* pristine Rh(111), surface Rh atom (bonded to 9 Rh, and to N of the adsorbate; 0.1 Å above the adsorbate-free surface's top heavy atom; one of 3 alike) beside reacted NF3 (split into N (on Rh) and 3 × F (on Rh)), surface coverage 1.01 nm⁻²: r2SCAN+rVV10 (remark: other products may be lower) length of the shortest rhodium–rhodium bond 2.61 Å, length of the longest rhodium–rhodium bond 2.79 Å, surface–adsorbate Rh–N bond length 1.87 Å